DFT results

interface between Ag(001) and Mo-terminated MoC(0001) by r2SCAN+rVV10 -> work of separation 2.90 J/m^2, work of adhesion (lesser of the work of separation and twice the metal surface energy) 2.59 J/m^2, contact angle 0 degrees, interfacial distance 2.36 Å
P6<sub>3</sub>/mmc Re(0001)/R-3m Ba<sub>3</sub>As<sub>2</sub>O<sub>8</sub>(0001), coincidence cell 2 by r2SCAN+rVV10 (remark: this method failed a lab check: work of separation) -> work of separation 0.622 J/m^2
P4/mmm TiAl(101)/Pnma SnSe(100) by r2SCAN+rVV10 (remark: this method failed a lab check: work of separation) -> work of separation 1.77 J/m^2
Pnma NdScO<sub>3</sub>(100)/P-4m2 AlInP<sub>2</sub>(112) [zincblende (110)] by r2SCAN+rVV10 -> work of separation 1.73 J/m^2, shortest interatomic distance across the interface 1.78 Å, interfacial dipole -1.21 eV
P6<sub>3</sub>/mmc Ti<sub>2</sub>AlC(0001)/Imm2 SrSi<sub>6</sub>N<sub>8</sub>(010) by r2SCAN+rVV10 (remark: this method failed a lab check: work of separation) -> work of separation 3.85 J/m^2
Cmcm FeAl<sub>6</sub>(001)/Pm-3m ZrRu(110), coincidence cell 2 by r2SCAN+rVV10 -> work of separation 3.48 J/m^2, shortest interatomic distance across the interface 2.46 Å, work function difference (FeAl<sub>6</sub> minus ZrRu) 0.236 eV
Pnna SnWO<sub>4</sub>(110)/P3<sub>1</sub>21 Se(10-10) by r2SCAN+rVV10 -> work of separation 0.302 J/m^2, shortest interatomic distance across the interface 2.99 Å, interfacial dipole 0.495 eV
Pna21 BeSiN2(010) on R-3c AlF3(01-12) by r2SCAN+rVV10 -> work of separation 1.30 J/m^2, shortest interatomic distance across the interface 1.67 Å, interfacial dipole -2.32 eV
Fm-3m Al(100)/C2/m MgMoO<sub>4</sub>(110) by r2SCAN+rVV10 (remark: this method failed a lab check: work of separation) -> work of separation 0.433 J/m^2
Fm-3m Al(111)/I4<sub>1</sub>/amd TbVO<sub>4</sub>(100) by r2SCAN+rVV10 (remark: this method failed a lab check: work of separation) -> work of separation 0.845 J/m^2
Pm-3m CoGa(110)/Pm-3m NbIr<sub>3</sub>(110) by r2SCAN+rVV10 -> work of separation 4.68 J/m^2, shortest interatomic distance across the interface 2.56 Å, work function difference (CoGa minus NbIr<sub>3</sub>) 0.367 eV
F-43m AlAs(100)/I-42m Cu<sub>2</sub>CdSnS<sub>4</sub>(001) by r2SCAN+rVV10 -> work of separation 1.49 J/m^2, shortest interatomic distance across the interface 2.34 Å, interfacial dipole 0.978 eV
interface between Ni(001) and tungsten carbide-type TaN(10−10) by r2SCAN+rVV10 -> work of separation 3.05 J/m^2, work of adhesion (lesser of the work of separation and twice the metal surface energy) 3.05 J/m^2, contact angle 87.4 degrees, interfacial distance 1.82 Å
F-43m AlSb(110)/Aea2 Si<sub>2</sub>CN<sub>4</sub>(100) by r2SCAN+rVV10 -> work of separation 0.969 J/m^2, shortest interatomic distance across the interface 1.85 Å, interfacial dipole -1.02 eV
R-3m Cs2O(0001) on F-43m GaAs(111)B by r2SCAN+rVV10 -> work of separation 0.488 J/m^2, shortest interatomic distance across the interface 3.48 Å, interfacial dipole -2.75 eV
P-6m2 GaSe(0001)/P2<sub>1</sub>/c Ag<sub>2</sub>SiS<sub>3</sub>(10-1) by r2SCAN+rVV10 -> work of separation 0.211 J/m^2, shortest interatomic distance across the interface 2.77 Å, interfacial dipole -0.400 eV